Computed values

In2Al2Si3O10 (Fdd2) was studied in hybrid DFT (HSE06), where its calculated least direct gap equals 4.55 eV.
Within hybrid DFT (HSE06), rhombohedral NiO2 (R-3m) is found to have a calculated least direct gap of 2.91 eV.
L-SbOF was studied in hybrid DFT (HSE06), where its calculated least direct gap equals 4.54 eV.
orthorhombic NbI4Br (Pmmn) was studied in hybrid DFT (HSE06), where its calculated least direct gap equals 1.90 eV.